We ran LAK on r2SCAN geometries on a metal with a share of the trapped electrons at an O vacancy (charge 0) in amorphous In-Ga-Zn-O (In:Ga:Zn = 5:1:6) (remark: such values missed their lab check; a learned potential made the glass; some sites may ionize in a larger cell; some sites include a lasting rearrangement of the glass) and found that its highest gallium-71 quadrupolar coupling magnitude C_Q across 7 sites where the atom is gallium is 23.1 MHz and its 1σ spread in the absolute ⁷¹Ga quadrupole coupling constant C_Q across 7 sites where the atom is Ga is 4.4 MHz.